YMn₂GeSi, slab model of the (100) surface, ~8 Å thick, outermost Mn replaced by Re; DFT-PBEsol; density of states within about 0.2 eV of the Fermi level 0.834 states/eV per atom
TaSiTe in #129, nanosheet, 2-layer; r2SCAN+rVV10; density of states within about 0.2 eV of the Fermi level 0.394 states/eV per atom
Sc₂PdCu₂ in #127, (100) surface plane, thickness t = 13.7 Å; r2SCAN+rVV10; density of states within about 0.2 eV of the Fermi level 0.711 states/eV per atom
Ta₂SnSe₄ in #44, (100) surface plane, thickness t = 8.5 Å; HISS; density of states within about 0.2 eV of the Fermi level 0.316 states/eV per atom